{"formula": "Li2CrO3", "sg": "Cc", "xc": "DFT (r2SCAN)", "DOS within ~0.4 eV of E_F [states/eV per atom]": 0.349, "spin polarisation in the vicinity of the Fermi level [%]": 100, "maximum atom-resolved spin moment [μ_B]": 1.794}
{"formula": "Nb2MoVO8", "sg": "Pm", "case": "+2% uniaxial strain along [100]", "xc": "BLYP", "DOS within ~0.4 eV of E_F [states/eV per atom]": 0.514, "spin polarisation in the vicinity of the Fermi level [%]": 18.84, "maximum atom-resolved spin moment [μ_B]": 1.136}